DFT results

MgIrRuCoC (Pmmm, orthorhombic), 1 + 1 superlattice / GGA-PBEsol / density 10.63 g/cm3 / average nearest-neighbor distance 2.104 Å / unit cell dimension a 3.752 Å / cell parameter along the b axis 4.007 Å / unit-cell parameter c 4.037 Å / mean nearest-neighbour (NN) distance of ruthenium for a coordination number of 2 2.019 Å
tetragonal rutile vanadium dioxide / AM05 (remark: doubtful: it includes the strain energy of another functional's geometry) / E_form -2.44 eV/atom; vs experiment: formation enthalpy = -713 kJ/mol (tetragonal)
Pb₄Cd₂Se₃S₃ (Pmmm, orthorhombic), 1 + 1 superlattice / PET-OMAD-S (machine-learned potential) / Hill shear modulus 21.48 GPa / modulus of elasticity (Hill average) 57.36 GPa / polycrystalline Poisson's ratio ν (Hill average) 0.335 / longitudinal wave velocity of the polycrystalline aggregate 3.362 km s⁻¹ / isotropic aggregate V_S 1.674 km s⁻¹ / Debye temperature from elastic wave velocities 191.2 K
ThSi2-type uranium disilicide / r2SCAN meta-GGA / compression modulus 146 GPa
AgGaSeS (Pmm2), 3 + 3 superlattice / r2SCAN meta-GGA / compression modulus 63 GPa
W₂IrRh (Pmma, orthorhombic), 2 + 2 superlattice / r2SCAN meta-GGA / mean nearest-neighbour (NN) distance of rhodium for a coordination number of 12 2.756 Å
rock-salt magnesium selenide / HISS / calculated electronic band gap 3.14 eV; vs experiment: MgSe (zinc blende, F-43m): band gap = 4.05 eV (300 K)
Sc₄Os₃Ru₃Co₂ (R-3m, rhombohedral), 2 + 2 superlattice / MACE-MPA-0 (machine-learned potential) / V/N 16.0 Å³/atom